DFT results

amorphous InGaZnO4 (cooled at 270 K/ps), O atom (bonded to 1 In, 1 Ga and 1 Zn; 2.97 Å from the defect) at interstitial H (charge +1; as a hydroxyl; nearest metals Zn at 2.5 Å, Ga at 2.6 Å, In at 2.6 Å, Zn at 2.9 Å and In at 3.1 Å) by HSE06 on r2SCAN geometries (remark: such values missed their lab check; a learned potential made the glass) => ¹⁷O quadrupole coupling constant (C_Q) -3.93 MHz